DFT results

Compound  Space group  System  Method  Remark  Result
o-hafnium oxide  Pca2<sub>1</sub>  C–Mg defect pair (C<sub>O</sub>–Mg<sub>Hf</sub>), in its lowest form at each charge  DD-r²SCAN  its two charges lie on unlike sites or axes; not checked against measurements  transition level above valence band (+4/+2) 2.73 eV; pressure coefficient of the transition level's height above the valence band (+4/+2) -7 meV/GPa; pressure coefficient of the transition level's depth below the conduction band (+4/+2) 18 meV/GPa
zinc-blende GaAs  F-43m  O on As's site next to interstitial H, in its lowest form at each charge  HSE06  -  transition level above valence band (+2/0) 0.42 eV; pressure coefficient of the transition level's height above the valence band (+2/0) -72 meV/GPa; pressure coefficient of the transition level's depth below the conduction band (+2/0) 190 meV/GPa
α-alumina  R-3c  Se substitutional on O (Se<sub>O</sub>), net spin 0 μB at charge +6 and 1 μB at charge +5  HSE06  it has rearranged away from the named sites; an unsure charge correction  transition level above valence band (+6/+5) 0.11 eV; transition level below conduction band (+6/+5) 8.00 eV
GeSi<sub>3</sub>  P-4m2  Cr at an interstitial site (Cr<sub>i</sub>), an ordered alloy  HSE06  a lower state may be missing; a less sure level; may be too deep; less sure for a partly filled d or f shell; this method missed its lab check  transition level above valence band (+1/0) 0.91 eV; transition level below conduction band (+1/0) 0.01 eV
beta-gallium oxide  C2/m  Ca substitutional on Ga (Ca<sub>Ga</sub>), in its lowest form at each charge  HSE06  not checked against measurements  transition level above valence band (+1/0) 0.46 eV; pressure coefficient of the transition level's height above the valence band (+1/0) -2 meV/GPa; pressure coefficient of the transition level's depth below the conduction band (+1/0) 48 meV/GPa
N_O in amorphous In-Ga-Zn-O (In:Ga:Zn = 1:1:4)  -  mean over sites  HSE06  a learned potential made the glass; not checked against measurements, and a related check on crystals missed  transition level above valence band (+1/-1) 1.56 eV
an adatom of Sb on free-standing monolayer GaS  -  -  r²SCAN+rVV10  such values missed their lab check  transition level above valence band (0/-1) 2.82 eV; transition level below conduction band (0/-1) -0.01 eV; transition level relative to the vacuum level (0/-1) -3.68 eV
SH substituting for Te in freestanding monolayer 2H-MoTe<sub>2</sub>  -  -  HSE06  the defect holds the carrier little better than the perfect sheet does; such values missed their lab check  transition level above valence band (-1/-2) 1.91 eV; transition level below conduction band (-1/-2) -0.34 eV; transition level relative to the vacuum level (-1/-2) -3.30 eV